Os on Pt's site in free-standing monolayer 1T-PtSe2 | HSE06 (remark: such sites, shapes and spins missed their lab check) | net spin moment (charge +1) 3 μB | distance from the Os atom to its nearest neighbour, Se (charge +1) 2.47 Å | Bader charge of the Os atom (charge +1) 0.77 e | net spin moment (charge 0) 2 μB | distance from the Os atom to its nearest neighbour, Se (charge 0) 2.49 Å | Bader charge of the Os atom (charge 0) 0.72 e
Ag_4 on α-cristobalite SiO$_{2}$(101) with 4.9 F/nm², unreacted adsorbed state | r2SCAN+rVV10 (remark: this method missed its lab check) | energy of the heaped or upright form less the flat-lying form 0.03 eV
hexagonal La2O3 [P-3m1], N on O's site next to interstitial H, charge 0, on the O site with 6 La at 2.73 Å, atom: O with 4 La at 2.33 to 2.44 Å, 4.8 Å from the defect | r2SCAN | Bader charge of O (ground state) -1.36 e | change in the Bader charge of O (from the perfect crystal) 0.00 e
amorphous InGaZnO$_{4}$ surface at a coverage of 6.9 OH per nm², Cl atom (bonded to Al, and to Zn of the surface; accepting an H bond from O) of intact adsorbed AlMe2Cl, adsorbed at an areal density of 0.86/nm² | r2SCAN on r2SCAN+rVV10 geometries (remark: one small patch, and a learned potential made the glass; the surface is metastable, as it has a lower form; a bond of the surface opens) | Bader charge of Cl (ground state) -0.76 e | Bader charge of Cl (with the core hole, counting its charge) -0.02 e | adsorbate's gain of Bader electrons with the core hole (which overstates the charge transfer) 0.18